Relaxed structures from a DFT study of Co at the coincidence interface of Mo(110) with N-terminated WC-type TaN(0001)

They can include metastable forms and reference structures, such as a clean host or a free molecule. Learned potentials proposed many of the starting structures, and made any amorphous part.

A slab (CoMo88N56Ta42, net moment 1.6 μB), relaxed in r2SCAN with the first 43 atoms held:
187
Lattice="0 7.7175 0 -13.6428 0 0 0 0 34.03" pbc="T T F"
Ta -7.311 0.34 13.397
Ta -13.247 1.516 13.412
Ta -2.503 2.002 13.376
Ta -5.38 2.527 13.371
Ta -8.296 3.112 13.43
Ta -0.578 4.255 13.393
Ta -3.467 4.739 13.373
Ta -6.343 5.292 13.394
Ta -12.262 6.477 13.447
Ta -1.54 6.986 13.381
Ta -4.421 7.488 13.366
Ta -10.272 0.92 13.471
Ta -11.268 3.704 13.487
Ta -9.288 5.874 13.455
N -6.949 1.996 14.668
N -7.91 4.771 14.691
N -5.987 6.945 14.685
N -8.869 7.511 14.684
N -12.034 0.483 14.808
N -1.248 0.929 14.797
N -4.09 1.382 14.767
N -9.873 2.564 14.752
N -13.005 3.226 14.801
N -2.207 3.646 14.785
N -5.044 4.138 14.751
N -0.305 5.943 14.792
N -3.147 6.373 14.777
N -10.993 5.407 14.867
Mo -2.553 1.939 16.229
Mo -5.4 2.187 16.242
Mo -0.736 4.326 16.245
Mo -3.5 4.634 16.224
Mo -1.613 6.983 16.233
Mo -4.436 7.294 16.222
Mo -13.432 1.659 16.27
Mo -9.119 4.539 16.331
Mo -6.352 4.677 16.347
Mo -12.505 6.724 16.314
Mo -10.798 1.793 16.408
Mo -8.129 2.03 16.39
Mo -9.86 7.12 16.394
Mo -7.203 7.239 16.376
Mo -11.783 4.179 16.456
N -1.131 0.949 6.517
N -4.055 1.506 6.498
N -6.982 2.056 6.526
N -12.826 3.148 6.547
N -2.105 3.708 6.507
N -5.031 4.263 6.503
N -7.956 4.809 6.543
N -0.157 5.907 6.531
N -3.079 6.466 6.499
N -6.007 7.019 6.512
N -11.853 0.388 6.557
N -9.904 2.596 6.564
N -10.878 5.349 6.565
N -8.931 7.561 6.554
Ta -2.457 2.037 7.529
Ta -5.387 2.59 7.528
Ta -3.432 4.795 7.524
Ta -6.365 5.344 7.542
Ta -1.482 6.996 7.541
Ta -4.41 7.552 7.521
Ta -7.344 0.38 7.556
Ta -10.27 0.921 7.597
Ta -13.181 1.476 7.572
Ta -8.321 3.133 7.576
Ta -11.241 3.676 7.599
Ta -0.509 4.236 7.557
Ta -9.296 5.885 7.591
Ta -12.211 6.433 7.588
N -1.173 0.915 9.124
N -4.11 1.458 9.104
N -7.05 2.009 9.132
N -2.151 3.668 9.113
N -5.091 4.213 9.109
N -8.026 4.767 9.15
N -0.197 5.879 9.139
N -3.129 6.421 9.106
N -6.071 6.968 9.118
N -11.9 0.367 9.166
N -9.968 2.568 9.173
N -12.867 3.125 9.156
N -10.934 5.325 9.175
N -8.999 7.526 9.162
Ta -7.361 0.352 10.521
Ta -13.203 1.473 10.536
Ta -2.483 2.011 10.494
Ta -5.409 2.554 10.493
Ta -8.336 3.112 10.542
Ta -0.533 4.226 10.519
Ta -3.458 4.762 10.489
Ta -6.385 5.311 10.509
Ta -1.508 6.977 10.504
Ta -4.433 7.515 10.487
Ta -10.284 0.916 10.566
Ta -11.256 3.676 10.572
Ta -9.31 5.872 10.559
Ta -12.229 6.434 10.555
N -4.101 1.441 11.929
N -2.164 3.663 11.944
N -5.073 4.197 11.937
N -3.132 6.407 11.933
N -6.044 6.954 11.939
N -11.914 0.385 12.007
N -1.191 0.92 11.956
N -7.023 2.002 11.95
N -9.959 2.572 12.016
N -12.885 3.145 11.994
N -8.001 4.765 11.974
N -10.94 5.336 12.027
N -0.218 5.893 11.973
N -8.982 7.523 11.99
Mo -0.846 0.588 18.501
Mo -6.306 0.713 18.495
Mo -3.577 0.689 18.475
Mo -1.768 3.201 18.493
Mo -7.242 3.282 18.496
Mo -4.484 3.282 18.48
Mo -13.59 5.703 18.544
Mo -8.165 5.828 18.527
Mo -2.666 5.808 18.478
Mo -5.402 5.856 18.479
Mo -11.803 0.553 18.596
Mo -9.06 0.661 18.604
Mo -12.707 3.115 18.619
Mo -9.972 3.195 18.624
Mo -10.877 5.73 18.613
Mo -5.417 1.985 20.739
Mo -2.691 1.956 20.735
Mo -3.605 4.544 20.731
Mo -4.503 7.124 20.732
Mo -1.787 7.087 20.743
Mo -13.62 1.926 20.773
Mo -10.865 1.915 20.817
Mo -8.129 1.945 20.789
Mo -11.795 4.485 20.809
Mo -9.034 4.502 20.798
Mo -0.882 4.514 20.761
Mo -6.317 4.551 20.761
Mo -12.701 7.064 20.787
Mo -9.952 7.061 20.799
Mo -7.22 7.103 20.775
Mo -3.606 0.65 22.949
Mo -11.79 0.642 23.008
Mo -0.88 0.646 22.979
Mo -9.039 0.658 23.018
Mo -6.319 0.664 22.978
Mo -12.7 3.218 23.006
Mo -9.963 3.225 23.005
Mo -7.222 3.245 23.014
Mo -4.512 3.226 22.973
Mo -1.801 3.222 22.981
Mo -13.621 5.79 22.991
Mo -10.866 5.794 23.017
Mo -8.138 5.808 23.017
Mo -5.437 5.791 22.995
Mo -2.7 5.795 22.969
Mo -13.61 1.94 25.237
Mo -8.136 1.931 25.187
Mo -2.687 1.943 25.188
Mo -5.424 1.97 25.197
Mo -11.791 4.511 25.237
Mo -9.03 4.477 25.237
Mo -3.629 4.539 25.228
Mo -0.881 4.51 25.233
Mo -12.702 7.078 25.242
Mo -9.966 7.058 25.23
Mo -4.496 7.091 25.166
Mo -1.792 7.098 25.234
Mo -10.866 1.925 25.269
Mo -6.343 4.515 25.292
Mo -7.172 7.085 25.283
Co -8.294 5.767 27.233
Mo -8.999 0.553 27.337
Mo -3.706 0.643 27.315
Mo -9.986 3.203 27.303
Mo -4.397 3.238 27.297
Mo -1.826 3.217 27.333
Mo -10.896 5.794 27.348
Mo -2.722 5.846 27.312
Mo -11.811 0.606 27.356
Mo -0.891 0.668 27.35
Mo -12.664 3.235 27.356
Mo -13.639 5.772 27.355
Mo -6.723 1.592 27.525
Mo -5.921 7.043 27.554

A slab (CoMo88N56Ta42, net moment 1.8 μB), relaxed in r2SCAN with the first 43 atoms held:
187
Lattice="0 7.7175 0 -13.6428 0 0 0 0 34.03" pbc="T T F"
Ta -7.311 0.34 13.397
Ta -13.247 1.516 13.412
Ta -2.503 2.002 13.376
Ta -5.38 2.527 13.371
Ta -8.296 3.112 13.43
Ta -0.578 4.255 13.393
Ta -3.467 4.739 13.373
Ta -6.343 5.292 13.394
Ta -12.262 6.477 13.447
Ta -1.54 6.986 13.381
Ta -4.421 7.488 13.366
Ta -10.272 0.92 13.471
Ta -11.268 3.704 13.487
Ta -9.288 5.874 13.455
N -6.949 1.996 14.668
N -7.91 4.771 14.691
N -5.987 6.945 14.685
N -8.869 7.511 14.684
N -12.034 0.483 14.808
N -1.248 0.929 14.797
N -4.09 1.382 14.767
N -9.873 2.564 14.752
N -13.005 3.226 14.801
N -2.207 3.646 14.785
N -5.044 4.138 14.751
N -0.305 5.943 14.792
N -3.147 6.373 14.777
N -10.993 5.407 14.867
Mo -2.553 1.939 16.229
Mo -5.4 2.187 16.242
Mo -0.736 4.326 16.245
Mo -3.5 4.634 16.224
Mo -1.613 6.983 16.233
Mo -4.436 7.294 16.222
Mo -13.432 1.659 16.27
Mo -9.119 4.539 16.331
Mo -6.352 4.677 16.347
Mo -12.505 6.724 16.314
Mo -10.798 1.793 16.408
Mo -8.129 2.03 16.39
Mo -9.86 7.12 16.394
Mo -7.203 7.239 16.376
Mo -11.783 4.179 16.456
N -1.131 0.949 6.517
N -4.055 1.506 6.498
N -6.982 2.056 6.526
N -12.826 3.148 6.547
N -2.105 3.708 6.507
N -5.031 4.263 6.503
N -7.956 4.809 6.543
N -0.157 5.907 6.531
N -3.079 6.466 6.499
N -6.007 7.019 6.512
N -11.853 0.388 6.557
N -9.904 2.596 6.564
N -10.878 5.349 6.565
N -8.931 7.561 6.554
Ta -2.457 2.037 7.529
Ta -5.387 2.59 7.528
Ta -3.433 4.795 7.524
Ta -6.365 5.345 7.542
Ta -1.482 6.996 7.541
Ta -4.41 7.551 7.521
Ta -7.344 0.38 7.557
Ta -10.271 0.921 7.597
Ta -13.181 1.476 7.572
Ta -8.321 3.133 7.576
Ta -11.241 3.676 7.6
Ta -0.509 4.236 7.557
Ta -9.297 5.885 7.591
Ta -12.211 6.433 7.588
N -1.173 0.915 9.124
N -4.11 1.458 9.104
N -7.05 2.009 9.132
N -2.151 3.668 9.113
N -5.091 4.213 9.109
N -8.026 4.767 9.15
N -0.197 5.879 9.139
N -3.129 6.421 9.106
N -6.071 6.968 9.118
N -11.9 0.367 9.166
N -9.968 2.568 9.173
N -12.867 3.125 9.156
N -10.934 5.325 9.175
N -8.999 7.526 9.162
Ta -7.361 0.352 10.521
Ta -13.203 1.473 10.536
Ta -2.483 2.011 10.494
Ta -5.409 2.554 10.493
Ta -8.336 3.112 10.542
Ta -0.534 4.226 10.519
Ta -3.458 4.762 10.489
Ta -6.385 5.311 10.509
Ta -1.508 6.977 10.504
Ta -4.433 7.515 10.487
Ta -10.284 0.916 10.566
Ta -11.256 3.676 10.572
Ta -9.31 5.872 10.559
Ta -12.229 6.434 10.555
N -4.101 1.441 11.929
N -2.164 3.663 11.944
N -5.073 4.196 11.937
N -3.132 6.407 11.933
N -6.044 6.954 11.939
N -11.914 0.385 12.007
N -1.191 0.92 11.956
N -7.023 2.002 11.95
N -9.959 2.572 12.016
N -12.885 3.145 11.994
N -8.001 4.765 11.974
N -10.94 5.336 12.027
N -0.218 5.893 11.973
N -8.981 7.523 11.99
Mo -0.847 0.587 18.503
Mo -6.305 0.712 18.496
Mo -3.575 0.69 18.476
Mo -1.766 3.202 18.494
Mo -7.24 3.283 18.495
Mo -4.481 3.28 18.483
Mo -13.588 5.706 18.542
Mo -8.165 5.826 18.526
Mo -2.665 5.809 18.476
Mo -5.398 5.857 18.48
Mo -11.802 0.553 18.595
Mo -9.06 0.659 18.605
Mo -12.707 3.115 18.62
Mo -9.971 3.193 18.624
Mo -10.877 5.729 18.61
Mo -2.692 1.95 20.739
Mo -5.414 1.984 20.736
Mo -3.605 4.54 20.732
Mo -4.501 7.122 20.732
Mo -1.787 7.084 20.742
Mo -13.617 1.924 20.773
Mo -10.862 1.916 20.817
Mo -8.123 1.945 20.795
Mo -11.793 4.486 20.806
Mo -9.034 4.503 20.794
Mo -6.315 4.549 20.753
Mo -0.888 4.511 20.763
Mo -12.701 7.062 20.783
Mo -9.95 7.067 20.799
Mo -7.217 7.103 20.77
Mo -11.789 0.644 23.006
Mo -0.882 0.65 22.98
Mo -9.032 0.66 23.02
Mo -6.316 0.653 22.992
Mo -3.609 0.655 22.964
Mo -12.697 3.219 23.004
Mo -9.961 3.22 23.014
Mo -7.226 3.227 23.008
Mo -4.513 3.23 22.975
Mo -1.793 3.225 22.975
Mo -13.616 5.792 22.99
Mo -10.868 5.79 23.003
Mo -8.135 5.792 23.009
Mo -5.426 5.798 22.991
Mo -2.702 5.801 22.978
Mo -13.607 1.947 25.236
Mo -5.434 1.949 25.236
Mo -2.691 1.935 25.206
Mo -8.122 1.952 25.242
Mo -11.784 4.517 25.229
Mo -3.601 4.511 25.226
Mo -0.872 4.515 25.232
Mo -12.699 7.086 25.229
Mo -9.977 7.055 25.212
Mo -7.258 7.091 25.249
Mo -4.507 7.081 25.22
Mo -1.781 7.091 25.221
Mo -10.851 1.923 25.255
Mo -9.02 4.482 25.26
Mo -6.328 4.513 25.257
Co -9.09 0.579 27.212
Mo -11.815 0.634 27.342
Mo -6.317 0.607 27.301
Mo -0.87 0.687 27.348
Mo -10.045 3.218 27.323
Mo -4.414 3.207 27.33
Mo -13.589 5.77 27.347
Mo -10.848 5.833 27.336
Mo -8.147 5.805 27.304
Mo -2.684 5.849 27.35
Mo -5.421 5.862 27.314
Mo -3.603 0.668 27.351
Mo -12.639 3.227 27.358
Mo -1.824 3.236 27.353

A slab (CoMo88N56Ta42, net moment 1.7 μB), relaxed in r2SCAN with the first 43 atoms held:
187
Lattice="0 7.7175 0 -13.6428 0 0 0 0 34.03" pbc="T T F"
Ta -7.311 0.34 13.397
Ta -13.247 1.516 13.412
Ta -2.503 2.002 13.376
Ta -5.38 2.527 13.371
Ta -8.296 3.112 13.43
Ta -0.578 4.255 13.393
Ta -3.467 4.739 13.373
Ta -6.343 5.292 13.394
Ta -12.262 6.477 13.447
Ta -1.54 6.986 13.381
Ta -4.421 7.488 13.366
Ta -10.272 0.92 13.471
Ta -11.268 3.704 13.487
Ta -9.288 5.874 13.455
N -6.949 1.996 14.668
N -7.91 4.771 14.691
N -5.987 6.945 14.685
N -8.869 7.511 14.684
N -12.034 0.483 14.808
N -1.248 0.929 14.797
N -4.09 1.382 14.767
N -9.873 2.564 14.752
N -13.005 3.226 14.801
N -2.207 3.646 14.785
N -5.044 4.138 14.751
N -0.305 5.943 14.792
N -3.147 6.373 14.777
N -10.993 5.407 14.867
Mo -2.553 1.939 16.229
Mo -5.4 2.187 16.242
Mo -0.736 4.326 16.245
Mo -3.5 4.634 16.224
Mo -1.613 6.983 16.233
Mo -4.436 7.294 16.222
Mo -13.432 1.659 16.27
Mo -9.119 4.539 16.331
Mo -6.352 4.677 16.347
Mo -12.505 6.724 16.314
Mo -10.798 1.793 16.408
Mo -8.129 2.03 16.39
Mo -9.86 7.12 16.394
Mo -7.203 7.239 16.376
Mo -11.783 4.179 16.456
N -1.13 0.95 6.517
N -4.055 1.507 6.498
N -6.982 2.056 6.526
N -12.826 3.148 6.547
N -2.104 3.709 6.507
N -5.03 4.264 6.503
N -7.956 4.81 6.543
N -0.157 5.908 6.531
N -3.079 6.466 6.499
N -6.007 7.019 6.512
N -11.853 0.388 6.557
N -9.904 2.596 6.564
N -10.878 5.349 6.565
N -8.931 7.561 6.554
Ta -2.457 2.037 7.529
Ta -5.387 2.59 7.528
Ta -3.432 4.795 7.524
Ta -6.365 5.345 7.542
Ta -1.482 6.996 7.541
Ta -4.409 7.552 7.521
Ta -7.343 0.38 7.556
Ta -10.27 0.921 7.597
Ta -13.18 1.476 7.572
Ta -8.321 3.133 7.576
Ta -11.241 3.676 7.6
Ta -0.509 4.236 7.557
Ta -9.296 5.885 7.591
Ta -12.211 6.433 7.587
N -1.173 0.915 9.124
N -4.11 1.458 9.104
N -7.05 2.009 9.132
N -2.151 3.668 9.113
N -5.091 4.213 9.109
N -8.026 4.767 9.15
N -0.197 5.879 9.139
N -3.129 6.421 9.106
N -6.071 6.968 9.118
N -11.9 0.367 9.166
N -9.968 2.568 9.173
N -12.867 3.125 9.156
N -10.934 5.325 9.175
N -8.999 7.526 9.162
Ta -7.361 0.352 10.521
Ta -13.203 1.473 10.536
Ta -2.483 2.011 10.493
Ta -5.409 2.554 10.493
Ta -8.336 3.112 10.542
Ta -0.533 4.226 10.519
Ta -3.458 4.762 10.489
Ta -6.385 5.311 10.509
Ta -1.508 6.977 10.504
Ta -4.433 7.515 10.487
Ta -10.284 0.916 10.566
Ta -11.256 3.676 10.572
Ta -9.31 5.872 10.559
Ta -12.229 6.434 10.555
N -4.101 1.441 11.929
N -2.164 3.663 11.944
N -5.073 4.197 11.937
N -3.132 6.407 11.933
N -6.044 6.954 11.939
N -11.914 0.385 12.007
N -1.191 0.92 11.956
N -7.022 2.002 11.95
N -9.959 2.572 12.016
N -12.885 3.145 11.994
N -8.001 4.765 11.974
N -10.94 5.336 12.027
N -0.218 5.893 11.973
N -8.981 7.523 11.99
Mo -0.847 0.586 18.502
Mo -6.306 0.712 18.497
Mo -3.577 0.687 18.476
Mo -1.766 3.199 18.493
Mo -7.24 3.281 18.496
Mo -4.483 3.28 18.483
Mo -13.587 5.704 18.543
Mo -8.165 5.827 18.527
Mo -2.665 5.806 18.476
Mo -5.4 5.856 18.478
Mo -11.801 0.553 18.596
Mo -9.061 0.659 18.606
Mo -12.707 3.115 18.619
Mo -9.972 3.194 18.626
Mo -10.878 5.73 18.611
Mo -2.692 1.95 20.736
Mo -5.416 1.984 20.738
Mo -3.605 4.542 20.728
Mo -4.501 7.122 20.728
Mo -1.786 7.084 20.74
Mo -13.615 1.925 20.775
Mo -10.862 1.915 20.819
Mo -8.124 1.945 20.793
Mo -11.787 4.489 20.813
Mo -9.032 4.501 20.789
Mo -6.321 4.548 20.755
Mo -0.886 4.509 20.76
Mo -12.702 7.063 20.783
Mo -9.949 7.066 20.8
Mo -7.217 7.102 20.774
Mo -11.787 0.644 23.008
Mo -0.882 0.647 22.976
Mo -9.036 0.661 23.025
Mo -6.316 0.654 22.994
Mo -3.613 0.653 22.961
Mo -12.704 3.217 22.998
Mo -9.951 3.221 23.026
Mo -7.231 3.226 23.018
Mo -4.512 3.228 22.967
Mo -1.796 3.221 22.973
Mo -13.617 5.79 22.985
Mo -10.868 5.79 23.009
Mo -8.141 5.796 23.012
Mo -5.425 5.788 22.99
Mo -2.704 5.801 22.975
Mo -13.613 1.94 25.233
Mo -10.877 1.945 25.247
Mo -2.693 1.922 25.203
Mo -5.422 1.963 25.228
Mo -11.785 4.521 25.222
Mo -6.321 4.499 25.246
Mo -3.597 4.497 25.221
Mo -0.876 4.502 25.224
Mo -12.704 7.08 25.229
Mo -9.968 7.098 25.245
Mo -7.237 7.082 25.226
Mo -4.522 7.076 25.23
Mo -1.784 7.08 25.211
Mo -8.117 1.924 25.279
Mo -9.025 4.5 25.269
Co -6.285 0.624 27.244
Mo -9.098 0.603 27.309
Mo -3.574 0.639 27.334
Mo -10.067 3.226 27.337
Mo -4.448 3.192 27.307
Mo -5.362 5.823 27.292
Mo -2.677 5.819 27.34
Mo -8.137 5.881 27.296
Mo -11.819 0.609 27.36
Mo -0.885 0.676 27.358
Mo -12.672 3.208 27.364
Mo -1.826 3.224 27.35
Mo -13.61 5.772 27.353
Mo -10.894 5.781 27.352

A slab (CoMo89N56Ta42, net moment 2.6 μB), relaxed in r2SCAN with the first 43 atoms held:
188
Lattice="0 7.7175 0 -13.6428 0 0 0 0 34.03" pbc="T T F"
Ta -7.311 0.34 13.397
Ta -13.247 1.516 13.412
Ta -2.503 2.002 13.376
Ta -5.38 2.527 13.371
Ta -8.296 3.112 13.43
Ta -0.578 4.255 13.393
Ta -3.467 4.739 13.373
Ta -6.343 5.292 13.394
Ta -12.262 6.477 13.447
Ta -1.54 6.986 13.381
Ta -4.421 7.488 13.366
Ta -10.272 0.92 13.471
Ta -11.268 3.704 13.487
Ta -9.288 5.874 13.455
N -6.949 1.996 14.668
N -7.91 4.771 14.691
N -5.987 6.945 14.685
N -8.869 7.511 14.684
N -12.034 0.483 14.808
N -1.248 0.929 14.797
N -4.09 1.382 14.767
N -9.873 2.564 14.752
N -13.005 3.226 14.801
N -2.207 3.646 14.785
N -5.044 4.138 14.751
N -0.305 5.943 14.792
N -3.147 6.373 14.777
N -10.993 5.407 14.867
Mo -2.553 1.939 16.229
Mo -5.4 2.187 16.242
Mo -0.736 4.326 16.245
Mo -3.5 4.634 16.224
Mo -1.613 6.983 16.233
Mo -4.436 7.294 16.222
Mo -13.432 1.659 16.27
Mo -9.119 4.539 16.331
Mo -6.352 4.677 16.347
Mo -12.505 6.724 16.314
Mo -10.798 1.793 16.408
Mo -8.129 2.03 16.39
Mo -9.86 7.12 16.394
Mo -7.203 7.239 16.376
Mo -11.783 4.179 16.456
Co -11.515 2.058 5.586
N -11.857 0.407 6.486
N -1.136 0.958 6.517
N -4.075 1.513 6.496
N -6.999 2.04 6.511
N -9.927 2.602 6.489
N -12.828 3.128 6.476
N -2.11 3.699 6.488
N -5.02 4.274 6.51
N -7.974 4.818 6.527
N -10.872 5.352 6.548
N -0.168 5.919 6.504
N -3.101 6.478 6.494
N -6.01 7.008 6.508
N -8.944 7.578 6.549
Ta -7.345 0.379 7.528
Ta -2.45 2.042 7.497
Ta -5.412 2.606 7.533
Ta -3.405 4.796 7.516
Ta -1.467 6.985 7.529
Ta -4.412 7.558 7.509
Ta -13.19 1.46 7.646
Ta -8.327 3.134 7.572
Ta -0.483 4.247 7.564
Ta -6.38 5.322 7.554
Ta -9.309 5.89 7.555
Ta -12.21 6.423 7.585
Ta -10.266 0.912 7.671
Ta -11.26 3.703 7.678
N -1.162 0.913 9.131
N -4.111 1.456 9.099
N -7.048 2.017 9.126
N -2.145 3.673 9.106
N -5.095 4.209 9.113
N -8.02 4.76 9.145
N -0.191 5.873 9.139
N -3.125 6.419 9.103
N -6.074 6.965 9.111
N -11.897 0.37 9.157
N -9.966 2.571 9.164
N -12.864 3.127 9.151
N -10.941 5.326 9.189
N -9.005 7.531 9.173
Ta -7.359 0.353 10.515
Ta -13.204 1.473 10.545
Ta -2.484 2.011 10.487
Ta -5.408 2.553 10.493
Ta -8.333 3.113 10.539
Ta -0.536 4.226 10.517
Ta -3.46 4.761 10.485
Ta -6.385 5.311 10.509
Ta -1.509 6.976 10.501
Ta -4.433 7.514 10.482
Ta -10.282 0.916 10.575
Ta -11.255 3.677 10.582
Ta -9.308 5.872 10.554
Ta -12.23 6.435 10.553
N -4.1 1.44 11.927
N -7.022 2.001 11.948
N -2.166 3.662 11.941
N -5.073 4.196 11.937
N -3.133 6.407 11.931
N -6.044 6.955 11.937
N -11.914 0.385 12.009
N -1.194 0.919 11.955
N -9.956 2.573 12.019
N -12.887 3.147 11.996
N -8.001 4.765 11.972
N -10.939 5.339 12.027
N -0.218 5.894 11.971
N -8.979 7.522 11.989
Mo -0.846 0.586 18.5
Mo -6.305 0.712 18.494
Mo -3.575 0.687 18.474
Mo -1.766 3.199 18.495
Mo -7.24 3.283 18.494
Mo -4.483 3.28 18.48
Mo -13.589 5.703 18.544
Mo -8.165 5.828 18.525
Mo -2.664 5.805 18.477
Mo -5.4 5.855 18.477
Mo -11.802 0.551 18.596
Mo -9.061 0.661 18.605
Mo -12.706 3.113 18.619
Mo -9.973 3.195 18.625
Mo -10.877 5.729 18.612
Mo -5.415 1.982 20.74
Mo -2.687 1.954 20.735
Mo -3.601 4.541 20.729
Mo -4.5 7.121 20.733
Mo -1.785 7.086 20.745
Mo -13.616 1.924 20.777
Mo -10.867 1.918 20.818
Mo -8.127 1.941 20.788
Mo -11.796 4.487 20.811
Mo -9.035 4.501 20.796
Mo -6.317 4.547 20.76
Mo -0.881 4.511 20.762
Mo -12.7 7.064 20.787
Mo -9.953 7.063 20.802
Mo -7.216 7.101 20.768
Mo -11.791 0.642 23.009
Mo -3.603 0.647 22.954
Mo -0.88 0.647 22.985
Mo -9.043 0.657 23.005
Mo -6.32 0.656 22.98
Mo -12.7 3.216 23.009
Mo -9.965 3.224 23.009
Mo -7.22 3.243 23.009
Mo -4.507 3.22 22.973
Mo -1.798 3.222 22.983
Mo -13.618 5.791 22.999
Mo -10.867 5.793 23.018
Mo -8.138 5.808 23.014
Mo -5.426 5.787 22.982
Mo -2.693 5.795 22.965
Mo -13.61 1.939 25.245
Mo -8.146 1.924 25.178
Mo -5.433 1.954 25.211
Mo -2.691 1.954 25.199
Mo -11.787 4.503 25.249
Mo -3.623 4.541 25.223
Mo -0.877 4.514 25.234
Mo -9.964 7.061 25.23
Mo -7.196 7.07 25.236
Mo -4.494 7.093 25.157
Mo -1.795 7.106 25.241
Mo -10.863 1.91 25.264
Mo -9.026 4.481 25.252
Mo -6.316 4.51 25.267
Mo -12.7 7.077 25.251
Mo -3.684 0.709 27.341
Mo -9.954 3.151 27.326
Mo -1.811 3.235 27.34
Mo -4.41 3.288 27.314
Mo -8.249 5.704 27.337
Mo -2.715 5.857 27.312
Mo -11.784 0.615 27.365
Mo -8.976 0.562 27.36
Mo -0.889 0.68 27.356
Mo -12.671 3.237 27.361
Mo -10.861 5.775 27.355
Mo -0.002 5.78 27.357
Mo -6.752 1.776 27.518
Mo -5.88 7.174 27.528
